Calculated properties

[SCAN] CuNiTiMg [No. 216]: calculated band-gap energy = 0.00 eV
[r2SCAN+D4] CsCd2GaSe4 [I-42m] (remark: doubtful: a reported test of magnetic order or of stability may not show what is said of it): calculated band-gap energy = 0.60 eV
[HSE06+D3(BJ)] γ-InSe, at 2 GPa: calculated band-gap energy = 1.18 eV [expt.: InSe (γ, R3m) at ambient pressure: band gap 1.25 eV (single crystal, 298 K, PL peak energy, exfoliated multilayer flake about 20 nm thick, photoluminescence)]
[LDA] PdNiCa2 [No. 71]: calculated band-gap energy = 0.00 eV